Computed values

Q: What does PBEsol give for hexagonal close-packed strontium?
A: The compression modulus is 12 GPa.
When Sr (Fm-3m) is measured, the bulk modulus is 11.8 GPa.

Task: estimate the MS2 result for LiBeZrAu [F-43m, #216].
Answer: theoretical min. direct gap 0.930 eV